First-principles data

Ni₂Al₃ in P-3m1, #164, Ar bound to the Al vacancy, lowest in energy of the symmetry-distinct Al sites by PBEsol on rescaled r2SCAN geometries (remark: not checked against measurements; includes the vacancy's move to another kind of site) -> log10 of the vacancies per host atom needed to trap half of the Ar (100 °C) -45.7, log10 of the vacancies per host atom needed to trap half of the Ar (400 °C) -25.8, log10 of the vacancies per host atom needed to trap half of the Ar (800 °C) -16.6
IrSi in Pnma, Ar trapped at a vacancy of Ir by RPBE on rescaled r2SCAN geometries (remark: not checked against measurements; the small cell strains the interstitial, raising its energy) -> log10 of the vacancies per host atom needed to trap half of the Ar (100 °C) -27.5, log10 of the vacancies per host atom needed to trap half of the Ar (400 °C) -15.3, log10 of the vacancies per host atom needed to trap half of the Ar (800 °C) -9.7
dinickel silicide in Pnma, #62, Ar bound to the Ni vacancy, lowest in energy of the symmetry-distinct Ni sites by PBEsol on rescaled r2SCAN geometries (remark: not checked against measurements; the whole cell distorts with the interstitial, so it may depend much on the cell's size; the small cell strains the interstitial, raising its energy; includes the vacancy's move to another kind of site) -> log10 of the vacancies per host atom needed to trap half of the Ar (100 °C) -46.1, log10 of the vacancies per host atom needed to trap half of the Ar (400 °C) -25.6, log10 of the vacancies per host atom needed to trap half of the Ar (800 °C) -16.1
pentatitanium trisilicide in P6₃/mcm, #193, Ar bound to the Ti vacancy, lowest in energy of the symmetry-distinct Ti sites by r2SCAN+rVV10 on rescaled r2SCAN geometries (remark: not checked against measurements; includes the vacancy's move to another kind of site) -> log10 of the vacancies per host atom needed to trap half of the Ar (100 °C) -13.1, log10 of the vacancies per host atom needed to trap half of the Ar (400 °C) -8.0, log10 of the vacancies per host atom needed to trap half of the Ar (800 °C) -5.6